According to PBEsol ΔSCF on r2SCAN+rVV10 geometries, a surface Al atom (bonded to 9 Al, and to Ru of the adsorbate; 0.1 Å above the adsorbate-free surface's top heavy atom) beside the adsorbed product of the step RuCp2 → Ru(C5H5)* + C5H5* on bare Al(111) surface (surface coverage 0.91 nm⁻²) (remark: its lab check passed, but had no case like this; the product may have lower forms) has a binding energy of the Al 2p3/2 photoemission line (zero at the Fermi level, calibrated using one measured line) of 72.79 eV and an Al 2p3/2 BE shift from the substrate signal of 0.15 eV.